Q: What does r²SCAN give for the YNiIn (112̄1) surface in P6̄2m (terminated by 2 Ni, with 2 Y beneath and, on the other side, NiIn-terminated, with Y beneath)?
A: The mean surface energy is 1.20 J/m² and the mean tensile surface stress averaged over directions is 1.0 N/m.

Q: What does r²SCAN give for the TiV₁₅O₂₄ (011) surface in P1 (terminated by 4 O, with 4 V, 4 O, 4 V, 4 O, 4 O and TiV₃ beneath and, on the other side, terminated by 4 O, with 4 V, 4 O and TiV₃ beneath)?
A: The mean surface energy is 1.41 J/m² and the mean tensile surface stress averaged over directions is 0.6 N/m.

Q: What does r²SCAN give for the LaRu₂Ge₂ (001) surface in I4/mmm (La-terminated, with Ge beneath and, on the other side, Ge-terminated, with 2 Ru beneath)?
A: The mean surface energy is 1.28 J/m² and the mean tensile surface stress averaged over directions is 0.3 N/m.

Task: estimate the r²SCAN result for the CsCl-type PdBe (100) surface (Be-terminated, with Pd beneath and, on the other side, Pd-terminated, with Be beneath).
Answer: mean surface energy 2.06 J/m² and mean tensile surface stress averaged over directions 0.9 N/m

Q: What does r²SCAN give for the LuAgPb (101̄0) surface in P6̄2m (Pb-terminated, with Lu beneath and, on the other side, Ag-terminated, with LuAgPb beneath)?
A: The mean surface energy is 1.05 J/m² and the mean tensile surface stress averaged over directions is 0.9 N/m.

Q: What does r²SCAN+rVV10 give for the (101) surface of CuHg2AlSe4 in I-4 (ending in half a plane of Se over Hg, Se and Al and, on the other side, ending in half a plane of Se over Hg, Se and Cu)?
A: The mean surface energy is 0.60 J/m² and the mean tensile surface stress averaged over directions is 0.3 N/m.

Q: What does r²SCAN give for the Co₇Ga (111) surface in Fm3̄m (terminated by 4 Co, with Co₃Ga beneath and, on the other side, Co₃Ga-terminated, with 4 Co beneath)?
A: The mean surface energy is 2.11 J/m² and the mean tensile surface stress averaged over directions is 3.4 N/m.

Task: estimate the r²SCAN result for the cubic CuIr₂S₄ (110) surface (S-terminated, with Ir beneath and, on the other side, CuIrS₂-terminated, with S beneath).
Answer: mean surface energy 1.10 J/m² and mean tensile surface stress averaged over directions 0.6 N/m

Q: What does r²SCAN give for the Mg₅Al₇O₁₆ (010) surface in P2/m (terminated by 2 O, with 2 Al beneath and, on the other side, Mg₃AlO₄-terminated, with 2 O beneath)?
A: The mean surface energy is 1.91 J/m² and the mean tensile surface stress averaged over directions is -0.1 N/m.

Q: What does r²SCAN give for the Y₃MnB₇ (001) surface in Cmcm (Y-terminated, with B beneath and, on the other side, B-terminated, with B and YMnB beneath)?
A: The mean surface energy is 2.35 J/m² and the mean tensile surface stress averaged over directions is 1.8 N/m.

Task: estimate the r²SCAN+rVV10 result for the Sc₇CBr₁₂ (112̄0) surface in R3 (Br-terminated, with Br and Br beneath).
Answer: mean surface energy 0.26 J/m² and mean tensile surface stress averaged over directions 0.0 N/m

Task: estimate the r²SCAN result for the Ga₂SnO₄ (010) surface in Ama2 (terminated by 2 Ga, with 3 O beneath and, on the other side, Sn-terminated, with 2 O beneath).
Answer: mean surface energy 0.84 J/m², empty surface states below conduction bottom 0.54 eV and mean tensile surface stress averaged over directions 0.0 N/m